First-principles data

gallium selenide, 2D form, bilayer, 180° twist, Se on top of Se by PBE+D3(BJ) → E_vac − E_CBM 3.92 eV
tungsten disulfide, 2D form, 2L, θ = 180°, S-over-hollow registry by HSE06 → E_vac − E_CBM 3.65 eV
tin disulfide, 2D form by LDA → E_vac − E_CBM 5.42 eV